Simulation summary

1. monoclinic (P21/c) ZrO2, clamped to the polar phase's (011) plane at +2% biaxial strain, in its own lowest orientation: r2SCAN+rVV10 mean Bader charge of Zr 2.68 e, mean Bader charge of O -1.34 e